Pd3NiCu2 (P4/mmm), neutral N interstitial, 24-atom cell / DFT-PBEsol / max. displacement of host atoms 0.242 Å
Y3RhGa3Si2 (P31m), neutral Y self-interstitial, 27-atom cell / DFT (r2SCAN) / max. displacement of host atoms 0.761 Å
V5B2Ge (I4/mcm), neutral O interstitial, 32-atom cell / DFT (r2SCAN) / max. displacement of host atoms 0.057 Å
InSbCl6 (P312), neutral Sb self-interstitial, 24-atom cell / r2SCAN+D3(BJ) / max. displacement of host atoms 1.786 Å
Sc5Ge3 (Fmmm), neutral H interstitial, 32-atom cell / DFT (r2SCAN) / max. displacement of host atoms 0.020 Å
NaScIn2Cl6 (R3), neutral In self-interstitial, 30-atom cell / DFT (r2SCAN) / max. displacement of host atoms 0.910 Å
Sc6PtBi2 (P31m), neutral Sc interstitial, 27-atom cell / DFT (r2SCAN) / max. displacement of host atoms 0.735 Å
SnTe2 (P-3m1), neutral Te interstitial, 27-atom cell / DFT-PBEsol / max. displacement of host atoms 2.353 Å
Pd2O3 (Cmmm), neutral C interstitial, 30-atom cell / DFT (r2SCAN) / max. displacement of host atoms 1.210 Å
Sn2Sb2Te5 (P-3m1), neutral H interstitial, 36-atom cell / r2SCAN+rVV10 / max. displacement of host atoms 0.158 Å
LiH2SeI (Pmma), neutral H self-interstitial, 40-atom cell / DFT (r2SCAN) / max. displacement of host atoms 1.955 Å
RuPt4NiGe4 (Amm2), neutral C interstitial, 30-atom cell / DFT (r2SCAN) / max. displacement of host atoms 0.354 Å
SrAs (Immm), neutral As self-interstitial, 32-atom cell / DFT (r2SCAN) / max. displacement of host atoms 0.122 Å
BaGeOsO6 (P312), neutral Ge self-interstitial, 27-atom cell / DFT (r2SCAN) / max. displacement of host atoms 0.511 Å
MgSnFeF6 (C2), neutral O interstitial, 27-atom cell / DFT (r2SCAN) / max. displacement of host atoms 2.983 Å
V3Cr5 (P4/mmm), neutral O interstitial, 32-atom cell / DFT (r2SCAN) / max. displacement of host atoms 0.302 Å
RbCrCl3 (P-1), neutral Cl interstitial, 30-atom cell / DFT (r2SCAN) (remark: not the ground state) / max. displacement of host atoms 1.121 Å
Bi5SbSe2Te7 (P1), neutral Bi interstitial, 30-atom cell / r2SCAN+D3(BJ) / max. displacement of host atoms 1.066 Å
PtAu (P4/nmm), neutral N interstitial, 36-atom cell / DFT (r2SCAN) / max. displacement of host atoms 0.274 Å
CaAlF6 (Fm-3m), neutral vacant F site, 32-atom cell / DFT (r2SCAN) / max. displacement of host atoms 0.246 Å
KAgZrF6 (P312), neutral He interstitial, 27-atom cell / hybrid DFT (HSE06) / max. displacement of host atoms 0.151 Å
SrCrF4 (I4/mcm), neutral Sr self-interstitial, 24-atom cell / hybrid DFT (HSE06) / max. displacement of host atoms 2.839 Å
In5As4Sb (Cm), neutral In interstitial, 30-atom cell / DFT (r2SCAN) / max. displacement of host atoms 0.296 Å
Sc2Ge2Te5 (R3m), neutral Ge interstitial, 36-atom cell / r2SCAN+rVV10 / max. displacement of host atoms 0.199 Å